When AmGe(PO$_{4}$)$_{2}$ (space group #12) is calculated with r2SCAN, the average volume per atom is 12 Å^3/atom.
We ran HSE06 on Rb$_{3}$CuCl$_{5}$ (space group #72) and found that its calculated smallest valence-to-conduction band separation at the same k-point is 2.30 eV.